When Ir(acac)(CO)$_2$ + Si$_2$H$_6$ → Ir(SiH$_3$)$_2$(acac)(CO)$_2$ (oxidative addition, gas phase) (acac: acetylacetonate) is calculated with PW6B95-D3(BJ)//ωB97X-D3(BJ) (remark: the same calculation in ωB97M-V missed its lab check on transition metals' reaction enthalpies), the reaction enthalpy at 298 K is -56.1 kJ/mol.

When an O atom (bonded to 1 In, 1 Ga and 1 Zn at 1.85 to 2.09 Å) in amorphous In-Ga-Zn oxide (In:Ga:Zn = 1:3:2) (defect-free, quenched sample 2) is calculated with r²SCAN (remark: such values missed their lab check; a learned potential made the glass), the quadrupole coupling C_Q of ¹⁷O is 4.43 MHz and the field-gradient asymmetry η is 0.40.

We ran HSE06 ΔSCF on r2SCAN+rVV10 geometries on an N atom (in C2H9N2Si; bonded to H, N and Si) of the adsorbed product of the step O-SiMe2(NMe2)* + N2H4 → O-SiMe2(NHNH2)* + HNMe2 (earlier: SiMe2(NMe2)2 binds at O-H and loses NMe2 as HNMe2) on hydroxylated α-cristobalite SiO$_2$(101) (single silanols, 4.9 OH/nm²) (areal coverage of 0.61 per square nanometer) (remark: not checked against measurements; the product may have lower forms) and found that its core-level N 1s binding-energy shift (relative to N bonded to 2 H and N in gaseous N2H4) is -0.96 eV.

We ran rev-vdW-DF2 on an ordered monolayer of the alkyne C10H18 (R-C≡CH → RCC* + ½ H2, R = octyl) on clean Mo(110) (4.09 molecules/nm², 2 per cell) and found that its number of gauche bonds in the tails is 0 per cell, its mean number of bonds to the surface is 6 per molecule and its mean bond length from the molecule's C to the surface's Mo is 2.22 Å.

We ran ωB97M-V//ωB97X-D3(BJ) on the gas-phase electron-impact dissociative ionization e + PH(CF$_3$) → PH⁺ + CF$_3$ + 2e (remark: not checked against measurements) and found that its thermochemical threshold energy at 0 K is 12.90 eV.

We ran HSE06 on Gd-substituted polar orthorhombic Hf$_{0.25}$Zr$_{0.75}$O$_2$ with Gd on 12.5% of cation sites and 3.12% of the O sites vacant to compensate it (zero stress, one Zr$_{21}$Hf$_7$Gd$_4$O$_{62}$ special quasirandom structure (SQS)) (remark: the polar phase is strongly distorted; a more distorted form of the stress-free polar phase is lower; linear only in small fields) and found that its mean static permittivity (at fixed strain) is 29.2, its static permittivity along the long axis a (at fixed strain) is 21.6, its static permittivity along b (at fixed strain) is 31.6 and its static permittivity along the polar axis c (at fixed strain) is 34.5.

We ran RPBE ΔSCF on r2SCAN+rVV10 geometries on an O atom (bonded to C and Si, and to Cu of the surface) of intact adsorbed SiMe3(OMe) on clean Cu(111) (areal coverage of 1.14 per square nanometer) (remark: its lab check passed, but had no case like this) and found that its core-level O 1s binding energy (from the Fermi level, calibrated to one measured line) is 532.22 eV.

When an isolated neutral Br–Rh atom pair (CM-frame energies, classical scattering off the repulsive wall of the lowest electronic state found) is calculated with scalar-relativistic MP2 (remark: not checked against measurements), the momentum-transfer cross section (at 100 eV) is 4.47 Å², the momentum-transfer cross section (at 300 eV) is 2.94 Å², the momentum-transfer cross section (at 1000 eV) is 1.62 Å² and the momentum-transfer cross section (at 3000 eV) is 0.851 Å².

We ran rev-vdW-DF2//r2SCAN+rVV10 on Ta(NtBu)(NEt2)3 adsorbed on bare α-Al2O3(0001) (coverage 0.73 per nm², intact) (remark: not checked against measurements; partly dissociated, with a bond stretched by over 18%) and found that its adsorption energy (negative if bound) is -3.43 eV.

We ran ωB97M-V/SMD//B3LYP-D4 with 12 explicit outer waters on the [TiO(H$_3$SiO$_4$)$_2$(H$_2$O)$_2$] species in an aqueous medium (square pyramidal, singlet, ligand bound by 2 O, protonated at O ×6; ligand, in any protonation state: silicate) and found that its total intrinsic atomic orbital charge on the outer waters is 0.30 e.

We ran r2SCAN+rVV10 on a rutile TiO$_2$ supercell (24 formula units) containing 1 oxygen vacancy and 2 Y substituting for Ti (lowest-energy config. found, stress = 0, SG P1, ideal rutile axes, a ≤ b) (remark: not checked against measurements; the rutile cell can't hold a distortion that may lower it) and found that its lattice constant a is 4.637 Å, its lattice constant b is 4.644 Å, its lattice constant c is 3.013 Å, its volume per formula unit is 32.41 Å³ and its largest deviation of a cell angle from 90° is 2.2 degrees.

We ran RPBE//rev-vdW-DF2 on the step in which adsorbed CH$_3$OH and adsorbed Cl react to give adsorbed CH$_3$O and adsorbed HCl on Rh(111) (remark: not checked against measurements) and found that its reaction energy (each species adsorbed separately) is 1.33 eV.

When the oxygen-transfer redox reaction Ni(CO)$_3$(g) + N$_2$O(g) → NiO(CO)$_3$(g) + N$_2$(g) is calculated with r2SCAN-D4//ωB97X-D3(BJ) (remark: the same calculation in ωB97M-V missed its lab check on activation energies; a far lower saddle may exist), the activation enthalpy at 298 K (from separated reactants, triplet path) is 227.2 kJ/mol.

We ran HSE06 on an O vacancy near the interface of SiO2 on Si(111) (1.0 Å into the amorphous SiO2 from interface 2, at a site bonded to 2 Si) (remark: one site in one model; this method missed its lab check) and found that its isotropic Si-29 hyperfine coupling of the atom with the most spin (charge state +1) is -267.2 MHz.

We ran ωB97X-D3(BJ) on gaseous MoH(N(SiH3)2)Cp2 and found that its dipole moment is 5.02 D.

When the aqueous cleavage of the Si-N bond of Si(OH)3-NHSiH3 (a cluster model of silicon nitride) by H2O2 (keeping its O-O bond) (plus 3 explicit H2O, etchant conc. 1 M, proceeding associatively) is calculated with ωB97M-V/SMD//B3LYP-D4 (remark: this method missed its lab check; ωB97M-V's Si-N barriers are far below those from measured etch rates), the Gibbs energy barrier at 25 °C (largest rise from the reactants or any minimum reached first) is 90.4 kJ/mol, the log10 of the Eyring rate per bond in s⁻¹ (25 °C, 1 mol/L of etchant) is -3.0 and the log10 of the second-order Eyring rate constant per bond in L mol⁻¹ s⁻¹ (25 °C, dilute limit) is -3.0.

We ran rev-vdW-DF2//r2SCAN+rVV10 on WCl5 adsorbed on a full inhibitor layer of acetylacetone (enol) (bound by Hacac + NH2* → C5H7O2* + NH3; 3.4 per nm²) on a-Si$_3$N$_4$ surface bearing 4.3 NH$_2$ groups and 4.3 NH groups per nm² (supercell area of 1.16 nm²) (remark: not checked against measurements; one patch of a glass that a learned potential made; the slab has a lower form) and found that its molecular adsorption energy (negative if bound) is -1.56 eV.

We ran RPBE//rev-vdW-DF2 on CH$_3$CCH adsorbed on the Si-terminated NbSi$_2$(10$\bar{1}$2) surface (remark: the same calculation in rev-vdW-DF2 missed its lab check) and found that its adsorption energy (negative if bound) is -1.76 eV and its formation energy (against CH4(g) and H2(g)) is 3.21 eV.

We ran ωB97M-V without VV10//ωB97X-D3(BJ) on gaseous HfCl3(OEt) (name: trichloro(ethoxo)hafnium) (remark: not checked against measurements) and found that its mean static electronic polarizability is 16.4 Å³.

We ran B2GP-PLYP-D3(BJ)//ωB97X-D3(BJ) on the gas-phase dissociative ionization e⁻ + NiCp(OH) → NiCp⁺ + OH + 2 e⁻ (remark: not checked against measurements) and found that its thermochemical threshold energy at 0 K is 10.88 eV.

We ran rev-vdW-DF2 on the reaction CH3F* → CH3* + F* on Si-terminated Mo3Si(110) (remark: a structure isn't fully relaxed) and found that its C-F distance in the transition state (breaking bond) is 1.96 Å, its magnitude of the transition state's imaginary frequency (rigid slab) is 313 cm-1, its net Bader charge on the adsorbate in the transition state is -0.53 e and its zero-point correction to the forward barrier is -0.12 eV.

When gaseous BBr (name: boron monobromide) is calculated with B2GP-PLYP-D3(BJ)//ωB97X-D3(BJ) (remark: not checked against measurements), the adiabatic electron affinity is 0.21 eV and the anion vertical detachment energy is 0.49 eV.

We ran RPBE on Cl substituting for Mo at the coincidence interface of tetragonal MoSi2(110) with β-Si3N4(0001) (A = 0.53 nm² per solute, coincidence lattice of 3:1 surface meshes, azimuthal rotation 29.9°, Si$_3$N$_4$ strained by 3.1% and 2.8%) (remark: the same calculation in r2SCAN missed its lab check; an idealized interface, with no sites tried inside the Si3N4; the fracture surfaces are metastable) and found that its Rice-Wang change in the work of separation per solute atom (negative if embrittling) (solute on the MoSi2 fracture surface) is -1.17 eV.

When the aqueous equilibrium [AlF3(H2O)3] + F⁻ ⇌ [AlF4(H2O)2]⁻ + H2O is calculated with DLPNO-CCSD(T)/CBS//B3LYP-D4 plus ωB97M-V/SMD solvation with no outer waters (remark: the same calculation in ωB97M-V/SMD missed its lab check; the method's mean absolute error on like measurements is 9.5 log units), the log10 of the binding constant at 25 °C is 17.0.

We ran r2SCAN+rVV10 on the reaction Si2H6(g) → SiH3* + SiH3* (dissociative adsorption) at the two atoms of one dimer (bare Si and bare Si) on otherwise Br-passivated Si(001)-2×1 surface (surface supercell of 2.36 nm²) (remark: not checked against measurements) and found that its adsorption energy before reaction (negative if bound) is -0.60 eV and its reaction energy (from the separated reactants to the product) is -2.53 eV.

When an O vacancy near the interface of amorphous Al2O3 on bixbyite In2O3(001) (2.5 Å into the bixbyite In2O3 from interface 2, total charge 0, reaction: the O vacancy + H2 → 2 H on its cations) is calculated with r²SCAN (remark: one path at one site in one model; not checked against measurements), the energy of the initial state relative to the neutral site alone and H2 in the gas is 1.05 eV, the energy of the transition state relative to the neutral site alone and H2 in the gas is 1.35 eV and the energy of the final state relative to the neutral site alone and H2 in the gas is 0.08 eV.

We ran HSE06 on a H interstitial next to a vacant O site in A-La$_2$O$_3$ (charge -2, spin 3/2, on the O site with 4 La at a mean 2.39 Å, about C3v symmetry, nucleus: O with 4 La at 2.33 to 2.43 Å, 4.65 Å from the atom with the most spin, mean of 6 alike) (remark: the ground state is unsure) and found that its principal ¹⁷O hyperfine value (smallest in size) is -0.15 MHz, its principal ¹⁷O hyperfine value (middle in size) is 0.17 MHz, its principal ¹⁷O hyperfine value (largest in size) is -1.76 MHz and its core-polarization part of the isotropic ¹⁷O hyperfine coupling is 0.34 MHz.

When the gas-phase electron–H$_2$NO collision process yielding the HNO⁺ fragment ion, a neutral H atom and 2 free electrons is calculated with r2SCAN-D4//ωB97X-D3(BJ) (remark: not checked against measurements), the thermochemical threshold energy at 0 K is 12.93 eV.

When the gas-phase ion-pair formation e⁻ + Te(SMe)2 → Te(SMe)⁺ + SMe⁻ + e⁻ is calculated with B2GP-PLYP-D3(BJ)//ωB97X-D3(BJ) (remark: not checked against measurements; a ground state's spin is unsure), the thermochemical threshold energy at 0 K is 8.51 eV.

We ran ωB97M-V/SMD//B3LYP-D4 on the aqueous reaction NH2OH + In(OH)2(OIn(OH)2(H2O))(H2O) → In(OH)2(ONH2)(H2O) + In(OH)3(H2O) (undissociated molecules at 1 mol/L in pure water, no explicit solvent) (remark: checked against only a few measurements) and found that its Gibbs energy of reaction at 25 °C is 20.5 kJ/mol and its electronic energy of reaction is 37.8 kJ/mol.

We ran HISS on one added water molecule (whole or as two hydroxyls) in amorphous In-Ga oxide (In:Ga = 1:2) (at a site beside a void where it rests at charge 0 as two hydroxyls, with O bonded to Ga at 1.97 Å, In at 2.20 Å, In at 2.64 Å, and O bonded to Ga at 1.90 Å, Ga at 1.97 Å, Fermi level at the conduction band minimum, against water vapour) (remark: a learned potential made the glass; not checked against measurements, and a related check on crystals missed; without dispersion; one site in one model) and found that its formation energy (charge 0) is -0.89 eV.

We ran HSE06 on r2SCAN geometries on an O atom (neighbours Zn at 1.93 Å (which has 4 O), Zn at 2.00 Å (4 O), Zn at 2.07 Å (3 O), In at 2.10 Å (5 O); 2.45 Å from the defect) at an O vacancy holding one H (charge +1; as H on metal; the missing O was bonded to 3 In and 1 Zn; nearest metals Zn at 2.0 Å, In at 2.1 Å, In at 2.2 Å, In at 2.7 Å and Zn at 2.8 Å) in amorphous In-Zn oxide (In:Zn = 1:3) (remark: such values missed their lab check; a learned potential made the glass) and found that its quadrupole coupling C_Q of ¹⁷O is 1.65 MHz and its field-gradient asymmetry η is 0.69.